DFT results

compound	system	theory	remark	result
Ge(100)-(2×1), with one Cl on each dimer atom	etch step (*Ge)2GeCl2 + Cl(g) → (*Ge)GeCl3 + *Ge• (Cl• breaking the Ge-Ge back bond; once the site has reacted with 1 Cl2), 1.28 nm² cell	r2SCAN+rVV10	includes the strain of a crowded layer	Ge-Cl separation at the saddle point (bond formed in the reaction) 3.24 Å; r‡(Ge-Ge), bond cleaved in the reaction 2.53 Å; lower bound on the imaginary frequency of the first-order saddle point 28 cm⁻¹
Si$_{0.5}$Ge$_{0.5}$(100)-(2×1) with one Cl per dimer atom	etch step (*Si)2GeCl2 + Cl2(g) → (*Si)GeCl3 + *SiCl (Cl2 breaking the Ge-Si back bond; once the site has reacted with 1 Cl2), one Ge at the site coordinated before the step to Cl at 2.14 and 2.24 Å and Si at 2.37 and 2.46 Å, 1.22 nm² simulation cell	r2SCAN+rVV10	includes the strain of a crowded layer; one random arrangement of the alloy	Ge-Cl separation at the saddle point (bond formed in the reaction) 4.43 Å; Si-Cl separation at the saddle point (bond formed in the reaction) 2.99 Å; r‡(Cl-Cl), bond cleaved in the reaction 2.09 Å; Ge-Si separation at the saddle point (bond broken in the reaction) 2.72 Å; lower bound on the imaginary frequency of the first-order saddle point 46 cm⁻¹